Calculated properties

1. clean (100) surface of TiN, reaction [C2H6N]* + Mo(CO)6 → [C2H6N]Mo(CO)5* + CO at a full inhibitor layer of bis(dimethylamino)dimethylsilane (bound by SiMe2(NMe2)2 → SiC4H12N* + C2H6N*; 1.1 per nm²), 1.78 nm² of surface per supercell: optB88-vdW//r²SCAN+rVV10 (remark: not checked against measurements; an unconfirmed saddle) transition-state energy (relative to the separated reactants) 1.36 eV, activation barrier (from the adsorbed state) 2.12 eV
2. clean (111) surface of copper, reaction Ru(PhEt)(Et-chd) → Ru(PhEt)* + Et-chd* (Ru(PhEt)(Et-chd) = (1-ethyl-1,4-cyclohexadiene)(ethylbenzene)ruthenium) at a full inhibitor layer of butanethiol (bound by BuSH → C4H9S* + ½ H2; 6.1 per nm²), less one molecule per cell,, 1.48 nm² of surface per supercell: r²SCAN+rVV10 (remark: not checked against measurements; a surface atom is drawn up, over an unknown barrier; from a constrained structure, not a true saddle; its electronic state is in doubt; the inhibitors move aside, over an unknown barrier) transition-state energy (relative to the separated reactants) 3.83 eV, activation barrier (from the adsorbed state) 4.51 eV, shift of the transition-state energy by the inhibitor (inhibited less uninhibited surface, each at its best site) 4.11 eV
3. clean (110) surface of molybdenum, reaction ZnEt2 → ZnEt* + Et* (ZnEt2 = diethylzinc) at a full inhibitor layer of butanethiol (bound by BuSH → C4H9S* + ½ H2; 5.9 per nm²), less one molecule per cell,, 1.54 nm² of surface per supercell: r²SCAN+rVV10 Bader charge of the reacting Zn atom at the transition state 0.40 e, Bader charge of the reacting C atom at the transition state -0.36 e
4. non-crystalline Ta2O5 with 4.7 surface OH groups per square nanometer, reaction O-H* + Mo(MeCp)(CO)2(NO) → O-Mo(CO)2(NO)* + MeCpH (Mo(MeCp)(CO)2(NO) = dicarbonyl(methylcyclopentadienyl)(nitrosyl)molybdenum), 1.27 nm² of surface per supercell: r²SCAN+rVV10 (remark: this method missed its lab check on barriers; one patch of a glass that a learned potential made; the slab has a lower form) activation barrier (from the adsorbed state) 1.28 eV, transition-state energy (relative to the separated reactants) -0.02 eV
5. clean (0001) surface of ruthenium, reaction Ru(acac)3 → Ru(acac)2* + acac* (Ru(acac)3 = tris(acetylacetonato)ruthenium) at a full inhibitor layer of (dimethylamino)trimethylsilane (bound by SiMe3(NMe2) → SiC5H14N* + ½ H2; 1.9 per nm²), 10 Pa gas pressure, 1.57 nm² cell: transition-state theory on optB88-vdW//r²SCAN+rVV10 (remark: not checked against measurements; from a constrained structure, not a true saddle; the final products' energy is unknown; the inhibitors move aside, over an unknown barrier; with estimated vibrations) log10 of the net rate per site in s⁻¹, ignoring competing reactions (150 °C) -39.0, log10 of the net rate per site in s⁻¹, ignoring competing reactions (250 °C) -33.0, log10 of the net rate per site in s⁻¹, ignoring competing reactions (350 °C) -28.8
6. non-crystalline HfO2 with 6.7 surface OH groups per square nanometer, reaction [C8H17O3P]H* + Hf(NMe2)4 → [C8H17O3P]Hf(NMe2)3* + HNMe2 (Hf(NMe2)4 = tetrakis(dimethylamido)hafnium) at a full inhibitor layer of octylphosphonic acid (bound by OctPO3H2 + OH* → PC8H17O3* + H* + H2O; 5.0 per nm²), less one molecule per cell,, 10 Pa gas pressure, 1.19 nm² cell: transition-state theory on r²SCAN+rVV10 (remark: not checked against measurements; from a constrained structure, not a true saddle; one patch of a glass that a learned potential made; the reference layer relaxed to a lower form; with estimated vibrations) log10 of the prefactor of the reaction from the adsorbed state in s⁻¹ (250 °C) 7.5, log10 of the rate constant of the reaction from the adsorbed state in s⁻¹ (250 °C) -35.3
7. tungsten (110) surface with an ordered (2×1) oxygen adlayer in three-fold hollows at half-monolayer coverage, reaction MoCl5 → MoCl4* + Cl*, 1.13 nm² of surface per supercell: RPBE//r²SCAN+rVV10 (remark: not checked against measurements) reaction energy (from the separated reactants to the adsorbed products) -1.21 eV
8. α-cristobalite SiO2(101) with 4.9 Cl per nm², reaction Cl* + HfCp(NMe2)3 → NMe2* + Hf(C5H5)Cl(NMe2)2 (HfCp(NMe2)3 = (cyclopentadienyl)tris(dimethylamido)hafnium), 1.63 nm² cell, gas at 10 Pa: transition-state theory on optB88-vdW//r²SCAN+rVV10 (remark: r2SCAN+rVV10 missed its lab check on sticking probabilities; a lower path may exist) Arrhenius activation energy of the reaction from the adsorbed state (250 °C) 0.93 eV, log10 of the rate constant of the reaction from the adsorbed state in s⁻¹ (250 °C) 1.5, log10 of the reverse rate constant in s⁻¹ (250 °C) -5.4, log10 of the reaction probability per collision (250 °C) -9.7